Formula & Method & Remark & Result \\
\hline
tetragonal IrO₂(110)/rhombohedral Sb₂Te₃(0001) interface & r²SCAN+rVV10 & this method failed a lab check: work of separation & interface separation energy 0.89 J m-2 \\
Cmcm Nb2B3(010) on F-43m AlP(110) & r²SCAN+rVV10 & this method failed a lab check: work of separation & interface separation energy 2.79 J m-2 \\
rhombohedral BaTiO₃(11-20)/monoclinic Cu₂SiSe₃(010) interface & r²SCAN+rVV10 & - & interface separation energy 1.46 J m-2; shortest nearest-neighbour distance across the interface 1.65 Å; interfacial dipole shift -1.11 eV \\
tetragonal TaRu(101)/tetragonal ZnSnSb₂(110) interface & r²SCAN+rVV10 & this method failed a lab check: work of separation & interface separation energy 2.26 J m-2 \\